Se2Sn, 2D sheet by GGA-PBEsol → lowest q = 0 optical phonon frequency ν_opt (minus sign if imaginary) 109.0 cm-1
FeNNi (P4/mmm), +0.5% equibiaxial strain in (001) by GGA-PBE → net magnetization 0.81 μ_B/atom
BaCr2O6Sr (P63/mmc) by PBE+U → length of lattice vector a 5.640 Å, c-axis lattice parameter 9.330 Å
AlInO3 (P63/mmc), +1% equibiaxial strain in (0001) by GGA-PBEsol → mean atomic volume 11.0 Å³/atom
Ta2NbVO10 (Pm), +1.5% uniaxial strain along [001], other dimensions held by GGA-PBE → energy relative to the unstrained structure 2.514 meV atom⁻¹, uniaxial stress (+ tensile, − compressive) 4.272 GPa
half-Heusler GeHfPt by GGA-PBEsol → mean atomic volume 19.0 Å³/atom
CCrN2Zr2 (P-3m1) by GGA-PBE → electronic DOS in a window of about ±0.2 eV centered on the Fermi energy 0.267 states/eV per atom, spin polarization ratio near the Fermi energy -30.83 %, highest spin magnetic moment among all atomic sites 2.406 μB, polarization-averaged intraband plasma energy 4.780 eV, Drude plasma frequency for light polarized in the basal plane 4.812 eV, ħω_p,c 4.716 eV
CrMo2O12W (Imm2) by DFT-LDA → mean atomic volume 13.2 Å³/atom
ordered In0.5Ga1.5O3 (R-3), R-3 ordering, 12% unlike pairs by r²SCAN → E_f -1.98 eV/atom
AlAsInP (P3m1), +0.5% equibiaxial strain in (0001) by PBE0@PBE → computed lowest direct band-gap energy E_dir 2.584 eV
CHf2N (R-3m) by vdW-DF-cx → electronic DOS in a window of about ±0.2 eV centered on the Fermi energy 0.217 states/eV per atom, average Fermi velocity 9.357 10⁵ m/s
L12 Al3Lu, -1% equibiaxial strain in (001) by GGA-PBEsol (remark: doubtful) → average Fermi velocity 7.180 10⁵ m/s
Cs2AuBiBr6 (P4/mmm), at 1 GPa by WC → mean atomic volume 35.1 Å³/atom
AlCo (R-3m) by GGA-PBE → mean atomic volume 12.4 Å³/atom
Sr2AlTaO6 (P4/mmm), +1.5% biaxial strain in the (110) plane by HSE06@PBE → computed energy gap 3.00 eV
O6Sc3Y (R3), uniaxially strained by +2.4% along [0001] by GGA-PBEsol → mean atomic volume 12.7 Å³/atom